* ordered Hf$_{0.5}$Zr$_{0.5}$O$_2$ in Pc, #7, $\mathrm{W_{Hf}}$ defect, polar orthorhombic phase, Hf and Zr in alternate (001) planes, charge -1, spin 3/2, about C1 symmetry, nucleus: Zr with 7 O at 2.05 to 2.29 Å, 3.42 Å from the atom with the most spin: DD-PBE0 on HSE06 geometries net spin on the atom (in its Voronoi cell) 0.014 electrons
* monoclinic HfO$_2$ in P2$_1$/c, #14, $\mathrm{Ba_{Hf}}$-$\mathrm{F_{i}}$ pair, charge 0, spin 1/2, about C1 symmetry, nucleus: Hf with 7 O at 2.05 to 2.26 Å, 2.23 Å from the atom with the most spin: DD-PBE0 on HSE06 geometries (remark: a lower, rearranged state exists) net spin on the atom (in its Voronoi cell) -0.008 electrons
* 4H-SiC in P6$_3$mc, #186, $\mathrm{Mg_{Si}}$-$\mathrm{Sc_{Si}}$ pair, 4H polytype, charge -1, spin 1, on the hexagonal site of Si and the quasi-cubic site of Si, about C1 symmetry, nucleus: Si with 4 C at 1.81 to 1.89 Å, 1.81 Å from the atom with the most spin: DD-PBE0 on HSE06 geometries (remark: the ground state is unsure) net spin on the atom (in its Voronoi cell) 0.006 electrons
* monoclinic ZrO$_2$ in P2$_1$/c, #14, $\mathrm{C_{O}}$-$\mathrm{N_{O}}$ pair, charge +2, spin 1/2, on the O site with 3 Zr at a mean 2.09 Å and the O site with 3 Zr at a mean 2.09 Å, about C1 symmetry, nucleus: Zr with 6 O at 2.04 to 2.29 Å and 1 C at 2.41 Å, 2.41 Å from the atom with the most spin: r2SCAN on HSE06 geometries net spin on the atom (in its Voronoi cell) 0.054 electrons
* diamond cubic Si in Fd-3m, Bi on Si's site next to Pt on Si's site, charge 0, spin 1/2, about Cs symmetry, nucleus: Si with 4 Si at 2.35 to 2.36 Å, 3.47 Å from the atom with the most spin: HSE06 (remark: the ground state is unsure) net spin on the atom (in its Voronoi cell) 0.037 electrons, net s spin on the atom (in its PAW sphere) 0.002 electrons, net p spin on the atom (in its PAW sphere) 0.007 electrons, net d spin on the atom (in its PAW sphere) 0.004 electrons
* zinc-blende InP in F-43m, N on P's site next to a vacancy of In, charge -2, spin 1/2, about Cs symmetry, nucleus: In with 4 P at 2.53 to 2.60 Å, 6.37 Å from the atom with the most spin, mean of 2 alike: HSE06 net spin on the atom (in its Voronoi cell) 0.007 electrons, net s spin on the atom (in its PAW sphere) 0.002 electrons, net p spin on the atom (in its PAW sphere) 0.005 electrons, net d spin on the atom (in its PAW sphere) 0.001 electrons
* cubic GaP, $\mathrm{Au_{Ga}}$ defect, charge -1, spin 1/2, about Cs symmetry, nucleus: P with 4 Ga at 2.36 to 2.38 Å, 7.69 Å from the atom with the most spin, mean of 2 alike: HSE06 net spin on the atom (in its Voronoi cell) 0.023 electrons, net s spin on the atom (in its PAW sphere) 0.002 electrons, net p spin on the atom (in its PAW sphere) 0.013 electrons
* tetragonal TiSrO$_3$ in I4/mcm, #140, $\mathrm{Cr_{Ti}}$ defect, charge +1, spin 1/2, about C1 symmetry, nucleus: Ti with 6 O at 1.83 to 2.09 Å, 3.94 Å from the atom with the most spin: HSE06 (remark: some of the distortion may be the host's own) net spin on the atom (in its Voronoi cell) 0.001 electrons, net d spin on the atom (in its PAW sphere) 0.001 electrons
* wurtzite GaN, $\mathrm{Mn_{Ga}}$-$\mathrm{P_{N}}$ pair, charge +1, spin 3/2, about Cs symmetry, nucleus: Mn with 3 N at 1.88 to 1.89 Å and 1 P at 2.21 Å, part of the defect and with the most spin: DD-PBE0 on HSE06 geometries net spin on the atom (in its Voronoi cell) 3.043 electrons
* hexagonal La$_2$O$_3$ in P$\bar{3}$m1, #164, $\mathrm{Hf_{La}}$-$\mathrm{Va_{La}}$ pair, charge -3, spin 1/2, about C1 symmetry, nucleus: Hf with 5 O at 1.99 to 2.13 Å, part of the defect, 4.05 Å from the atom with the most spin: r2SCAN on HSE06 geometries (remark: not fully relaxed; probably depends on the cell's size) net spin on the atom (in its Voronoi cell) 0.012 electrons
* zinc-blende GaAs in F$\bar{4}$3m, #216, $\mathrm{O_{As}}$-$\mathrm{Se_{As}}$ pair, charge +1, spin 1/2, about Cs symmetry, nucleus: As with 4 Ga at 2.45 to 2.46 Å, 6.22 Å from the atom with the most spin, mean of 2 alike: r2SCAN on HSE06 geometries (remark: this charge is never the stable one) net spin on the atom (in its Voronoi cell) 0.020 electrons